First-principles data

When the tetragonal Al3 As1 Sb2(100) surface (space group No. 119) (8.5 Å thick layer) is calculated with r2SCAN+rVV10, the CBM depth below vacuum is 4.14 eV.
When a 2D form of monoclinic Ca1 P1 S3 (space group No. 12) (2 ML) is calculated with HSE06+D3(BJ), the CBM depth below vacuum is 3.90 eV.
When the tetragonal Au1 O1 Y1(100) surface (space group No. 129) (3.8 Å thick layer) is calculated with hybrid DFT (HSE06), the CBM depth below vacuum is 3.18 eV.
When the tetragonal K2 Na1 O4 Sb1(100) surface (space group No. 82) (6.1 Å thick layer) is calculated with DFT (r2SCAN), the CBM depth below vacuum is 2.61 eV.
When a 2D form of I1 Sc1 Te1 is calculated with DFT (PBEsol), the CBM depth below vacuum is 4.51 eV.
We ran rVV10 on a sheet of HgTeCl (space group P-1) (2 layers) and found that its CBM depth below vacuum is 4.74 eV.
We ran hybrid DFT (HSE06) on the monoclinic F8 Ni1 Y2(110) surface (space group No. 12) (11.0 Å thick layer) and found that its CBM depth below vacuum is 1.58 eV.
When the hexagonal CsVCl3(10-10) surface (space group No. 194) (12.4 Å thick layer) is calculated with DFT (r2SCAN) (remark: not the ground state), the CBM depth below vacuum is 1.41 eV.